According to r²SCAN+rVV10, a metal-ferroelectric-metal stack of (001)-oriented Pca2_1 Hf0.5Zr0.5O2 and Si-terminated CoSi2(001) at zero bias (8 cation planes thick, ordered alloy, fluorite-type CoSi2 strained to fit the film, abrupt single-domain model, polarization counted from cubic fluorite, with 1 O added for each outermost cation at its top interface, polarized toward the top interface, at the interface that the polarization points away from) (remark: not checked against measurements; the electrode is strained by up to 5.1%; an electrode reconstructed) has a number of contacts from film O to electrode Si, normalized by interface area of 7.6 per nm², a minimum d(O–Si) across the interface (film O, electrode Si) of 1.68 Å, an interatomic distance averaged over O(film)···Si(electrode) contacts of 1.68 Å, a number of contacts from film Zr to electrode Si, normalized by interface area of 11.4 per nm², a minimum d(Zr–Si) across the interface (film Zr, electrode Si) of 3.14 Å and an interatomic distance averaged over Zr(film)···Si(electrode) contacts of 3.31 Å.